Computed values

Calculations on N on O's site next to Zr on Hf's site in HfO2 in Pca21 (charge 0, spin 1/2, on the O site with 3 Hf at a mean 2.10 Å, about C1 symmetry, nucleus: O with 3 Hf at 2.04 to 2.14 Å, 2.81 Å from the atom with the most spin) with HSE06 (remark: the electron may be partly the host's own) yield a principal ¹⁷O hyperfine value (smallest in size) of -5.27 MHz, a principal ¹⁷O hyperfine value (middle in size) of -5.37 MHz, a principal ¹⁷O hyperfine value (largest in size) of -17.6 MHz and a core-polarization part of the isotropic ¹⁷O hyperfine coupling of 3.15 MHz.